DFT results

Task: estimate the MACE-MPA-0 (machine-learned potential) result for Tl2NiCl5 [I4mm].
Answer: formation energy per atom -0.9 eV/atom